DFT results

crystal; system; method; remark; result
substitutional F at the O site in orthorhombic Hf₀.₅Zr₀.₅O₂ between TiN(111) electrodes with an excess of 5.6 O per nm²; site bound to 2 Hf and 1 Zr in the o-Hf₀.₅Zr₀.₅O₂ layer, 7.1 Å away from the electrode's terminating plane at interface 1, defect density 6.3 × 10¹³ cm⁻²; HSE06 hybrid DFT; "one site in one model; includes a false magnetism of the electrode; not checked against measurements"; defect formation energy for electrons exchanged with the electrode Fermi level, with respect to F₂ and O₂ molecules 0.98 eV
V_O defect in the W(110)–m-HfO₂(010)–W(110) sandwich; distance to the outermost electrode plane 9.7 Å, interface 1, in HfO₂ (monoclinic), coordination 3 Hf, sheet density 9.4×10¹³ cm⁻²; LAK; "one site in one model; not checked against measurements"; "defect formation energy at the electrode Fermi level, referenced to O₂ molecules 6.76 eV; scavenging energy for moving this site's O to an interstitial site inside the electrode (negative = favourable) 7.56 eV; energy cost of taking O from this site to the nearer interface (negative = energy gain) 1.89 eV"
interstitial H in a stack of monoclinic ZrO₂(010) between TiN(001) electrodes with 5.5 extra O per nm²; at a distance of 10.9 Å from the surface atomic plane of the electrode at interface 1, within monoclinic ZrO₂, areal concentration 9.2×10¹³ cm⁻²; LAK; "one site in one model; only one void was searched; not checked against measurements"; defect formation energy at the electrode Fermi level, referenced to H₂ molecules 0.97 eV
an O vacancy in a stack of amorphous HfO2 between Ru(0001) electrodes; 5.5 Å from the electrode's outer plane at interface 1, in the amorphous HfO2, at a site bonded to 3 Hf, 10.5×10¹³ per cm²; HSE06 hybrid DFT; "one site in one model; the defect moves or rebonds away from this site; includes another atom's leaving its site; includes a wider rearrangement of the stack; a lone defect's would differ; run without spin; not checked against measurements"; "defect formation energy at the electrode Fermi level, referenced to O₂ molecules 3.09 eV; scavenging energy for moving this site's O to an interstitial site inside the electrode (negative = favourable) 4.16 eV; energy cost of taking O from this site to the nearer interface (negative = energy gain) -0.40 eV"
F on N's site in a stack of amorphous HfO2 between TiN(001) electrodes with 5.2 more O per nm²; in the electrode's outer plane at interface 1, at a site bonded to 1 Hf + 5 Ti, 8.6×10¹³ per cm²; LAK; "one site in one model; includes another atom's leaving its site; includes a wider rearrangement of the stack; not checked against measurements"; defect formation energy for electrons exchanged with the electrode Fermi level, with respect to F₂ and N₂ molecules -3.52 eV
C-for-O substitution in the Ru(0001)/a-SiO₂/Ru(0001) stack (excess O: 1.1 nm⁻²); 1.1 Å from the outermost atomic plane of the electrode at interface 1, coordinated by 1 Ru and 1 Si, 10.5×10¹³ cm⁻²; LAK; "one site in one model; the defect moves or rebonds away from this site; not checked against measurements"; energy of formation with respect to graphite and isolated O₂ molecules, with the Fermi level set by the electrode 3.55 eV
O on N's site in a stack of amorphous HfO2 between TaN(001) electrodes with 4.8 more O per nm²; 4.4 Å inside the electrode from interface 1, at a site bonded to 6 Ta, 8.0×10¹³ per cm²; r2SCAN meta-GGA; "one site in one model; not checked against measurements"; defect formation energy for electrons exchanged with the electrode Fermi level, with respect to O₂ and N₂ molecules -1.15 eV
N on O's site in a stack of amorphous Al2O3 between Mo(110) electrodes; 9.0 Å from the electrode's outer plane at interface 1, in the amorphous Al2O3, at a site bonded to 3 Al, 8.9×10¹³ per cm²; LAK; "one site in one model; the defect moves or rebonds away from this site; includes a wider rearrangement of the stack; not checked against measurements"; defect formation energy for electrons exchanged with the electrode Fermi level, with respect to N₂ and O₂ molecules 3.36 eV